{"compound": "bare W(110) slab", "system": "reaction C6H6N* + H2O → aniline + OH* at a full inhibitor layer of aniline (bound by aniline → C6H6N* + ½ H2; 2.7 per nm²), surface cell area 1.48 nm²", "method": "optB88-vdW//r2SCAN+rVV10", "remark": "r2SCAN+rVV10 missed its lab check on layers' densities and losses", "activation barrier (from the adsorbed state) [eV]": 0.47, "transition-state energy (relative to the separated reactants) [eV]": 0.11, "reaction energy (from the separated reactants to the adsorbed products) [eV]": -0.81, "reaction energy (from the separated reactants to the separated products) [eV]": 1.27, "desorption energy of the gaseous product [eV]": 2.08}
{"compound": "hydroxylated monoclinic ZrO2(-111), with 4.5 bridging OH per nm², carrying the product of O-H* + MoO2Br2 → O-MoO2Br* + HBr", "system": "reaction MoO2Br* + H2 → MoHOBr(OH)*, 1.33 nm² cell", "method": "HSE06-D3(BJ)//r2SCAN+rVV10", "remark": "not checked against measurements", "activation barrier (from the adsorbed state) [eV]": 1.70, "transition-state energy (relative to the separated reactants) [eV]": 1.50, "reaction energy (from the separated reactants to the adsorbed products) [eV]": 0.18}
{"compound": "bare cubic-phase TaN(100) with a distortion", "system": "reaction [C4H9O3P]H* + MoCl5 → [C4H9O3P]MoCl4* + HCl at a full inhibitor layer of butylphosphonic acid (bound by BuPO3H2 → PC4H10O3* + ½ H2; 5.2 per nm²), less one molecule per cell,, surface cell area 1.54 nm²", "method": "optB88-vdW//r2SCAN+rVV10", "remark": "not checked against measurements; a structure isn't fully relaxed; from a constrained structure, not a true saddle; the adsorbed precursor is ionized, so this holds only at about one per cell; the ideal slab's distortion is peculiar to this cell; the reference layer relaxed to a lower form; the true top may be higher", "activation barrier (from the adsorbed state) [eV]": 2.59}
{"compound": "bare Cu(111) slab", "system": "reaction C3H7O* + H2 → iPrOH + H* at a full inhibitor layer of isopropanol (bound by iPrOH → C3H7O* + ½ H2; 3.4 per nm²), surface cell area 1.48 nm²", "method": "RPBE//r2SCAN+rVV10", "remark": "r2SCAN+rVV10 missed its lab check on layers' densities and losses", "activation barrier (from the adsorbed state) [eV]": 0.49, "transition-state energy (relative to the separated reactants) [eV]": 0.63, "reaction energy (from the separated reactants to the adsorbed products) [eV]": -0.41, "reaction energy (from the separated reactants to the separated products) [eV]": -0.83, "desorption energy of the gaseous product [eV]": -0.41}
{"compound": "Cu2O(100) model of the Cu native oxide, with 5.6 bridging OH sites per nm²", "system": "reaction C2H5O* + H2O → EtOH + OH* at a full inhibitor layer of ethanol (bound by EtOH + OH* → C2H5O* + H2O; 5.6 per nm²), surface cell area 1.43 nm²", "method": "HSE06-D3(BJ)//r2SCAN+rVV10", "remark": "r2SCAN+rVV10 missed its lab check on layers' densities and losses", "activation barrier (from the adsorbed state) [eV]": 0.81, "transition-state energy (relative to the separated reactants) [eV]": 0.70, "reaction energy (from the separated reactants to the separated products) [eV]": 0.18}
{"compound": "bare TiN(100)", "system": "reaction C4H10O3P* + H2O → BuPO3H2 + OH* at a full inhibitor layer of butylphosphonic acid (bound by BuPO3H2 → PC4H10O3* + ½ H2; 5.6 per nm²), 1.78 nm² cell", "method": "optB88-vdW//r2SCAN+rVV10", "remark": "r2SCAN+rVV10 missed its lab check on layers' densities and losses; a higher saddle may lie on the way; its electronic state is in doubt", "activation barrier (from the adsorbed state) [eV]": 1.77}
{"compound": "product state of O-H* + Mo(C6H6)2 → O-Mo(C6H6)(C6H6·H)* on amorphous Ta2O5 with 4.7 OH per nm²", "system": "reaction Mo(C6H6)(C6H6·H)* + H2 → MoH(C6H6)(C6H6·H)* + H* (with that H on an atom that held the fragment), surface cell area 1.27 nm²", "method": "optB88-vdW//r2SCAN+rVV10", "remark": "not checked against measurements; a lower path may exist; one patch of a glass that a learned potential made; the slab has a lower form", "activation barrier (from the adsorbed state) [eV]": 1.24, "transition-state energy (relative to the separated reactants) [eV]": 1.14}
{"compound": "clean (100) surface of TiC", "system": "reaction HfCp(NMe2)3 → Hf(C5H5)(NMe2)2* + NMe2* (HfCp(NMe2)3 = (cyclopentadienyl)tris(dimethylamido)hafnium), surface cell area 1.21 nm²", "method": "rev-vdW-DF2//r2SCAN+rVV10", "remark": "r2SCAN+rVV10 missed its lab check on barriers; a higher saddle may lie on the way; crowded by its periodic images; the saddle covers only part of the step; the saddle may be that of another motion", "activation barrier (from the adsorbed state) [eV]": 0.39, "transition-state energy (relative to the separated reactants) [eV]": -0.96}